Simulation summary

HSE predicts that a two-dimensional structure of ordered GeSe<sub>0.5</sub>Te<sub>0.5</sub> has a calculated smallest valence-to-conduction band gap at the same k-point of 1.051 eV. r2SCANh gives indium(II) telluride-I ((100) in-plane biaxial strain of -2.4%) a strain energy of 6.456 meV/atom and an average in-plane normal stress (+ tensile, − compressive) of -1.331 GPa. HSE gives Cd3Zn3Se5Te (P3m1) (+1.6% biaxial strain in the (0001) plane, other dimensions held) an average electron effective mass of 0.12 m0. r²SCAN gives Pt<sub>3</sub>Rh<sub>3</sub>Al<sub>2</sub> (Pmmm) a DOS near E<sub>F</sub> (about ±0.2 eV) of 0.634 states/eV per atom.